First-principles data

r²SCAN+rVV10 run on P4N3Cl11 (space group R3) finished: energy above hull = 18 meV/atom, cohesive energy = 3.17 eV/atom, density = 2.01 g/cm³